{"formula": "non-crystalline InGaZnO4 formed by cooling at 3 kelvin per picosecond", "case": "O atom (bonded to 1 In and 2 Ga at 1.86 to 2.19 Å), defect-free, quenched sample 2", "xc": "HSE06 on r2SCAN geometries", "remark": "such values missed their lab check; a learned potential made the glass", "¹⁷O NMR quadrupolar coupling parameter C_Q [MHz]": 5.97}